When orthorhombic CaFeOS (Cmc2₁) is calculated with PBEsol, the net moment is 0.0 μB per atom.
When tetragonal Mn₄Pt₂Pd₂CoNi₃ (I4mm) is calculated with r²SCAN, the net moment is 1.7 μB per atom.
We ran TM on Ca3Mn2CoRu3Sb6 (F222) (remark: doubtful) and found that its net moment is 0.3 μB per atom.
When monoclinic CoFCl (P2₁/m) (spins up-down-up-down) is calculated with HSE06, the net moment is 0.0 μB per atom.
We ran OFR2 on tetragonal Fe₂Rh₅Pt (I4/mmm) and found that its net moment is 1.0 μB per atom.
We ran r²SCAN on cubic K₂LiNiF₆ (Fm3̄m) and found that its net moment is 0.0 μB per atom.
When orthorhombic Fe₃Pt₄In (Pmmm) is calculated with LDA, the net moment is 1.2 μB per atom.
When trigonal Ti₂FeF₉ (P3̄m1) is calculated with WC, the net moment is 0.2 μB per atom.